DFT results

* Li4EuP2 [R-3m]: r2SCAN+U total-energy difference between valence configurations (trivalent minus divalent) 1.07 eV per ion, volume contraction on going from the divalent to the trivalent state 8.0 %
* Eu2Sr2Sb2O [I4/mmm, no. 139]: r2SCAN+U total-energy difference between valence configurations (trivalent minus divalent) 1.23 eV per ion, volume contraction on going from the divalent to the trivalent state 5.5 %
* intermetallic Eu2MgIn [Fm-3m, no. 225]: r2SCAN+U total-energy difference between valence configurations (trivalent minus divalent) 0.86 eV per ion, volume contraction on going from the divalent to the trivalent state 14.0 %
* CdEuSbH [P4/nmm, no. 129]: r2SCAN+U total-energy difference between valence configurations (trivalent minus divalent) 1.26 eV per ion, volume contraction on going from the divalent to the trivalent state 6.4 %
* europium rhodium hydride EuRhH2 [P4/mmm, no. 123]: r2SCAN+U total-energy difference between valence configurations (trivalent minus divalent) 0.73 eV per ion, volume contraction on going from the divalent to the trivalent state 6.4 %
* Sm2Mg3Cd [R-3m]: r2SCAN+U total-energy difference between valence configurations (trivalent minus divalent) -0.10 eV per ion, volume contraction on going from the divalent to the trivalent state 9.0 %
* Eu2SBr2 [P-3m1]: r2SCAN+U total-energy difference between valence configurations (trivalent minus divalent) 1.71 eV per ion, volume contraction on going from the divalent to the trivalent state 12.7 %
* intermetallic Yb2NiCu [Amm2, no. 38]: r2SCAN+U total-energy difference between valence configurations (trivalent minus divalent) 0.11 eV per ion, volume contraction on going from the divalent to the trivalent state 10.3 %
* europium ruthenium rhodium silicide Eu2RuRhSi2 [P-4m2, no. 115]: r2SCAN+U total-energy difference between valence configurations (trivalent minus divalent) 0.52 eV per ion, volume contraction on going from the divalent to the trivalent state 9.0 %
* Ca3EuN2I2 [Pm]: r2SCAN+U total-energy difference between valence configurations (trivalent minus divalent) 1.25 eV per ion, volume contraction on going from the divalent to the trivalent state 3.2 %
* Eu2VO4 [I4/mmm]: r2SCAN+U total-energy difference between valence configurations (trivalent minus divalent) 0.80 eV per ion, volume contraction on going from the divalent to the trivalent state 0.4 %
* Eu2Ca2Sb2O [I4/mmm, no. 139]: r2SCAN+U total-energy difference between valence configurations (trivalent minus divalent) 1.14 eV per ion, volume contraction on going from the divalent to the trivalent state 5.2 %